{"formula": "MgSiO3", "sg": "C2/m", "case": "+2.25% uniaxial strain along [010]", "xc": "r2SCAN+D3(BJ)-ATM", "electron effective mass [electron masses]": 0.45}
{"formula": "ordered Mg₀.₅Zn₀.₅Se", "sg": "R3m, #160", "case": "at a pressure of 4.5 GPa", "xc": "r²SCAN", "volume [Å³ per atom]": 23}
{"formula": "tetragonal BiOBr", "sg": "P4/nmm, #129", "case": "uniaxially strained by +1.5% along [100], zero transverse strain", "xc": "MACE-MPA-0+D3(BJ) (machine-learned potential)", "energy relative to the unstrained cell [meV/atom]": 1.832, "uniaxial stress, positive in tension [GPa]": 1.880}
{"formula": "BaCd2P2", "sg": "P-3m1", "case": "+1% biaxial strain in the (11-20) plane", "xc": "PET-OMAD-S+D3(BJ) (machine-learned potential)", "energy relative to the unstrained cell [meV/atom]": 1.698, "mean in-plane stress, positive in tension [GPa]": 1.137}